Simulation summary

freestanding (001)-oriented monoclinic HfO2 (P21/c) thin film with a thickness of 6 cation layers, (2×1) surface supercell, unpassivated, 2 In_Hf + 1 V_O per 53 Å², dopants in the central layers by r²SCAN+rVV10 (remark: not checked against measurements) → layer-resolved mean bond-vector change on doping, cation layer 1 from either surface, face-averaged 0.04 Å, layer-resolved mean bond-vector change on doping, cation layer 2 from either surface, face-averaged 0.08 Å, layer-resolved mean bond-vector change on doping, cation layer 3 from either surface, face-averaged 0.24 Å
Pca2_1 HfO2 (001) slab in vacuum (6 cation layers), c-axis polarization, (1×2) surface cell, passivated with 2 OH⁻ at the positive polar face and 2 H⁺ at the negative polar face, 1 Si on Hf sites in a 52 Å² cell, dopants mid-film by r²SCAN+rVV10 (remark: not checked against measurements) → mean change on doping in the bond vectors of cation layer 1, counted from the polarization's positive face 0.05 Å, mean change on doping in the bond vectors of cation layer 2, counted from the polarization's positive face 0.07 Å, mean change on doping in the bond vectors of cation layer 3, counted from the polarization's positive face 0.24 Å, mean change on doping in the bond vectors of cation layer 4, counted from the polarization's positive face 0.33 Å, mean change on doping in the bond vectors of cation layer 5, counted from the polarization's positive face 0.14 Å, mean change on doping in the bond vectors of cation layer 6, counted from the polarization's positive face 0.08 Å
freestanding (-111)-oriented monoclinic ZrO2 (P21/c) thin film with a thickness of 6 cation layers, with 2 H2O taken up on each face, doped with 1 Ge for Zr per 44 Å² cell, dopants in the outermost cation layer by r²SCAN+rVV10 (remark: not checked against measurements) → average bond-vector change from doping in cation layer 1, counting from the doped side 0.44 Å, average bond-vector change from doping in cation layer 2, counting from the doped side 0.12 Å, average bond-vector change from doping in cation layer 3, counting from the doped side 0.06 Å, average bond-vector change from doping in cation layer 4, counting from the doped side 0.03 Å, average bond-vector change from doping in cation layer 5, counting from the doped side 0.02 Å, average bond-vector change from doping in cation layer 6, counting from the doped side 0.02 Å
isolated slab with 6 metal-atom layers built from bulk P42/nmc Hf0.5Zr0.5O2 in the (101) orientation, indexed on a 3.6 × 3.6 × 5.2 Å cell, Hf and Zr in alternate planes, bare, doped with 1 La for Hf and 1 interstitial H per 45 Å² cell, dopants in the middle layers by r²SCAN+rVV10 (remark: not checked against measurements; the doped film is only metastable) → layer-resolved mean bond-vector change on doping, cation layer 1 from either surface, face-averaged 0.17 Å, layer-resolved mean bond-vector change on doping, cation layer 2 from either surface, face-averaged 0.17 Å, layer-resolved mean bond-vector change on doping, cation layer 3 from either surface, face-averaged 0.26 Å
freestanding (001)-oriented monoclinic HfO2 (P21/c) thin film with a thickness of 6 cation layers, (2×1) surface supercell, unpassivated, 1 Mg_Hf + 1 V_O per 53 Å², dopants in the central layers by r²SCAN+rVV10 (remark: not checked against measurements) → layer-resolved mean bond-vector change on doping, cation layer 1 from either surface, face-averaged 0.05 Å, layer-resolved mean bond-vector change on doping, cation layer 2 from either surface, face-averaged 0.10 Å, layer-resolved mean bond-vector change on doping, cation layer 3 from either surface, face-averaged 0.25 Å
Pca2_1 ZrO2 (001) slab in vacuum (6 cation layers), P along c, 1×2 supercell, 2 × (OH⁻ on the P+ face, H⁺ on the P− face), 1 Al_Zr and 1 H_i per 53 Å² cell, dopants in the surface cation layer of the P− face by r²SCAN+rVV10 (remark: not checked against measurements) → mean change on doping in the bond vectors of cation layer 1, counted from the polarization's positive face 0.00 Å, mean change on doping in the bond vectors of cation layer 2, counted from the polarization's positive face 0.01 Å, mean change on doping in the bond vectors of cation layer 3, counted from the polarization's positive face 0.02 Å, mean change on doping in the bond vectors of cation layer 4, counted from the polarization's positive face 0.04 Å, mean change on doping in the bond vectors of cation layer 5, counted from the polarization's positive face 0.14 Å, mean change on doping in the bond vectors of cation layer 6, counted from the polarization's positive face 0.45 Å
freestanding (-111)-oriented monoclinic ZrO2 (P21/c) thin film with a thickness of 6 cation layers, with 2 H2O taken up on each face, doped with 1 La for Zr and 1 interstitial H per 44 Å² cell, dopants in the middle layers by r²SCAN+rVV10 (remark: not checked against measurements) → layer-resolved mean bond-vector change on doping, cation layer 1 from either surface, face-averaged 0.06 Å, layer-resolved mean bond-vector change on doping, cation layer 2 from either surface, face-averaged 0.09 Å, layer-resolved mean bond-vector change on doping, cation layer 3 from either surface, face-averaged 0.18 Å
freestanding (-111)-oriented monoclinic Hf0.5Zr0.5O2 (P21/c) thin film with a thickness of 6 cation layers, Hf and Zr in alternate planes, with 2 H2O taken up on each face, doped with 2 N for O and 1 O vacancy per 44 Å² cell, dopants in the outermost cation layer at the face with the higher vacuum level before doping by r²SCAN+rVV10 (remark: not checked against measurements; sensitive to the arrangement of H) → mean doping-induced bond-vector change in cation layer 1 from the face with the higher pre-doping vacuum level 0.34 Å, mean doping-induced bond-vector change in cation layer 2 from the face with the higher pre-doping vacuum level 0.06 Å, mean doping-induced bond-vector change in cation layer 3 from the face with the higher pre-doping vacuum level 0.02 Å, mean doping-induced bond-vector change in cation layer 4 from the face with the higher pre-doping vacuum level 0.01 Å, mean doping-induced bond-vector change in cation layer 5 from the face with the higher pre-doping vacuum level 0.00 Å, mean doping-induced bond-vector change in cation layer 6 from the face with the higher pre-doping vacuum level 0.00 Å
isolated slab with 6 metal-atom layers built from bulk P42/nmc ZrO2 in the (101) orientation, indexed on a 3.6 × 3.6 × 5.2 Å cell, bare, doped with 1 Nb for Zr and 1 N for O per 45 Å² cell, dopants in the middle layers by r²SCAN+rVV10 (remark: not checked against measurements) → layer-resolved mean bond-vector change on doping, cation layer 1 from either surface, face-averaged 0.05 Å, layer-resolved mean bond-vector change on doping, cation layer 2 from either surface, face-averaged 0.06 Å, layer-resolved mean bond-vector change on doping, cation layer 3 from either surface, face-averaged 0.12 Å
Pca2_1 Hf0.5Zr0.5O2 (001) slab in vacuum (6 cation layers), polar axis c, Hf and Zr in alternate planes, 1×2 cell, with 2 × (OH⁻ added on the positive face and H⁺ added on the negative face), doped with 1 Ta for Hf and 1 N for O per 53 Å² cell, dopants in the middle layers by r²SCAN+rVV10 (remark: not checked against measurements) → mean change on doping in the bond vectors of cation layer 1, counted from the polarization's positive face 0.01 Å, mean change on doping in the bond vectors of cation layer 2, counted from the polarization's positive face 0.02 Å, mean change on doping in the bond vectors of cation layer 3, counted from the polarization's positive face 0.04 Å, mean change on doping in the bond vectors of cation layer 4, counted from the polarization's positive face 0.09 Å, mean change on doping in the bond vectors of cation layer 5, counted from the polarization's positive face 0.06 Å, mean change on doping in the bond vectors of cation layer 6, counted from the polarization's positive face 0.04 Å
a free-standing (111) film of 6 cation layers cut from monoclinic (P21/c) ZrO2, bare, doped with 1 Ti for Zr per 49 Å² cell, dopants in the middle layers by r²SCAN+rVV10 (remark: not checked against measurements) → layer-resolved mean bond-vector change on doping, cation layer 1 from either surface, face-averaged 0.01 Å, layer-resolved mean bond-vector change on doping, cation layer 2 from either surface, face-averaged 0.03 Å, layer-resolved mean bond-vector change on doping, cation layer 3 from either surface, face-averaged 0.06 Å
Pca2_1 Hf0.5Zr0.5O2 (100) slab in vacuum (6 cation layers), polarization along c, Hf and Zr in alternating planes, 1×2 cell, clean surfaces, 2 Lu substituting for Hf and 1 O vacancy per 51 Å² cell, dopants in the central layers by r²SCAN+rVV10 (remark: not checked against measurements) → mean doping-induced bond-vector change in cation layer 1 from the face with the higher pre-doping vacuum level 0.35 Å, mean doping-induced bond-vector change in cation layer 2 from the face with the higher pre-doping vacuum level 0.42 Å, mean doping-induced bond-vector change in cation layer 3 from the face with the higher pre-doping vacuum level 0.36 Å, mean doping-induced bond-vector change in cation layer 4 from the face with the higher pre-doping vacuum level 0.10 Å, mean doping-induced bond-vector change in cation layer 5 from the face with the higher pre-doping vacuum level 0.03 Å, mean doping-induced bond-vector change in cation layer 6 from the face with the higher pre-doping vacuum level 0.02 Å
unsupported 7-cation-layer slab model of the (0001) surface of α-Al2O3 (corundum, R-3c), hkl for a, b, c = 4.8, 4.8, 13.0 Å, (2×2) lateral supercell, no adsorbates, 2 Ca_Al and 1 V_O in each 78 Å² surface cell, dopants mid-film by r²SCAN+rVV10 (remark: not checked against measurements; includes a lasting rearrangement of the host) → layer-resolved mean bond-vector change on doping, cation layer 1 from either surface, face-averaged 0.07 Å, layer-resolved mean bond-vector change on doping, cation layer 2 from either surface, face-averaged 0.08 Å, layer-resolved mean bond-vector change on doping, cation layer 3 from either surface, face-averaged 0.24 Å, layer-resolved mean bond-vector change on doping, cation layer 4 from either surface, face-averaged 0.34 Å
freestanding (001)-oriented monoclinic ZrO2 (P21/c) thin film with a thickness of 6 cation layers, (2×1) surface supercell, unpassivated, 1 Zn_Zr + 1 V_O per 54 Å², dopants in the central layers by r²SCAN+rVV10 (remark: not checked against measurements; the doped film is only metastable) → layer-resolved mean bond-vector change on doping, cation layer 1 from either surface, face-averaged 0.14 Å, layer-resolved mean bond-vector change on doping, cation layer 2 from either surface, face-averaged 0.19 Å, layer-resolved mean bond-vector change on doping, cation layer 3 from either surface, face-averaged 0.37 Å
freestanding (-111)-oriented monoclinic HfO2 (P21/c) thin film with a thickness of 6 cation layers, bare, doped with 1 Ta for Hf and 1 N for O per 44 Å² cell, dopants in the middle layers by r²SCAN+rVV10 (remark: not checked against measurements) → layer-resolved mean bond-vector change on doping, cation layer 1 from either surface, face-averaged 0.01 Å, layer-resolved mean bond-vector change on doping, cation layer 2 from either surface, face-averaged 0.02 Å, layer-resolved mean bond-vector change on doping, cation layer 3 from either surface, face-averaged 0.06 Å
isolated slab with 6 metal-atom layers built from bulk P42/nmc HfO2 in the (101) orientation, indices based on a 3.6 × 3.6 × 5.2 Å unit cell, no adsorbates, 2 Sm_Hf + 1 V_O per 45 Å² cell, dopants at the slab center by r²SCAN+rVV10 (remark: not checked against measurements; the doped film is only metastable) → layer-resolved mean bond-vector change on doping, cation layer 1 from either surface, face-averaged 0.20 Å, layer-resolved mean bond-vector change on doping, cation layer 2 from either surface, face-averaged 0.29 Å, layer-resolved mean bond-vector change on doping, cation layer 3 from either surface, face-averaged 0.27 Å
Pca2_1 Hf0.5Zr0.5O2 (100) slab in vacuum (6 cation layers), polar axis c, Hf and Zr in alternating planes, 1×2 cell, bare, doped with 1 Ba for Hf and 1 O vacancy per 51 Å² cell, dopants in the outermost cation layer at the face with the lower vacuum level before doping by r²SCAN+rVV10 (remark: not checked against measurements) → mean doping-induced bond-vector change in cation layer 1 from the face with the higher pre-doping vacuum level 0.01 Å, mean doping-induced bond-vector change in cation layer 2 from the face with the higher pre-doping vacuum level 0.01 Å, mean doping-induced bond-vector change in cation layer 3 from the face with the higher pre-doping vacuum level 0.02 Å, mean doping-induced bond-vector change in cation layer 4 from the face with the higher pre-doping vacuum level 0.06 Å, mean doping-induced bond-vector change in cation layer 5 from the face with the higher pre-doping vacuum level 0.25 Å, mean doping-induced bond-vector change in cation layer 6 from the face with the higher pre-doping vacuum level 0.69 Å
freestanding (-111)-oriented monoclinic HfO2 (P21/c) thin film with a thickness of 6 cation layers, bare, doped with 1 Al for Hf and 1 interstitial H per 44 Å² cell, dopants in the middle layers by r²SCAN+rVV10 (remark: not checked against measurements) → layer-resolved mean bond-vector change on doping, cation layer 1 from either surface, face-averaged 0.03 Å, layer-resolved mean bond-vector change on doping, cation layer 2 from either surface, face-averaged 0.06 Å, layer-resolved mean bond-vector change on doping, cation layer 3 from either surface, face-averaged 0.13 Å